Simulation summary

compound & case & method & remark & ΔE$_{rxn}$ per atom removed (overall reaction) [eV] \\
\hline
(10-14) facet of NiCl$_2$ & reaction Ni* + 2 Cl* + 2 PF3(g) → Ni vacancy + NiCl2(PF3)2(g) at a top Ni atom (originally bonded to 5 Cl), 1.44 nm² supercell & ωB97M-V//r²SCAN+rVV10 & not checked against measurements & 2.25 \\
ScF$_3$(100) slab at its fivefold-coordinated site & reaction Sc* + 3 F* + PMe3(g) → Sc vacancy + ScF3(PMe3)(g) at a top Sc atom (originally bonded to 5 F), 1.62 nm² supercell & ωB97M-V//r²SCAN+rVV10 & not checked against measurements; the vacancy's form may be peculiar to r2SCAN+rVV10 & 4.16 \\